Compound; Space group; Case; Method; Remark; Result; experiment
GdIr3Pt2; P6/mmm; -; HSE06; -; "v_t (polycrystal) 2.467 km/s; elastic Debye temperature θ_D 316.9 K"; -
Y4RuCu3; P4/mmm; -; WC; -; near-Fermi-level density of states (DOS, window half-width ≈ 0.2 eV) 0.674 states/eV per atom; -
SrAuSn; P6_3/mmc; -; LDA; doubtful: it relaxed to a cell whose proportions differ from the given one's by over 8%; formation energy from the elements -0.76 eV atom⁻¹; -
In2SnS; I-42d; (001) biaxial strain, ε = +1.5%; SOGGA; without LO-TO splitting; highest-frequency Γ mode without LO–TO splitting 229 cm-1; -
fluorite-type PtSn2; Fm-3m; biaxially strained by +2% in the (111) plane, cell otherwise fixed; HSE06; -; "near-Fermi-level density of states (DOS, window half-width ≈ 0.2 eV) 0.288 states/eV per atom; mean magnitude of the group velocity on the Fermi surface 10.52 10⁵ m/s; ΔE vs. the undeformed cell 13.04 meV/atom; mean biaxial stress (tension positive) 4.418 GPa"; -
SrYNO; P4/mmm; -; AM05; -; electron effective mass m* 0.23 m₀; -
GaBP2; P3m1; -; PET-OMAD-S (machine-learned potential); -; "G_H 66.80 GPa; Young's modulus E in the Hill approximation 165.7 GPa; stiffness matrix element C11 182.7 GPa; stiffness matrix element C12 68.77 GPa; stiffness matrix element C13 42.26 GPa; stiffness matrix element C33 297.3 GPa"; -
post-perovskite calcium stannate; -; -2% [100] uniaxial strain; r2SCAN; -; "lattice parameter a 3.062 Å; b-axis lattice constant 10.40 Å; lattice parameter c 7.545 Å; ρ_calc 5.715 g/cc; nearest-neighbor distance averaged over all atoms 2.119 Å; smallest first-neighbour distance of tin 2.053 Å"; unstrained CaSnO3 (perovskite type, Pnma): density 5.572 g/cm³ (X-ray cell volume)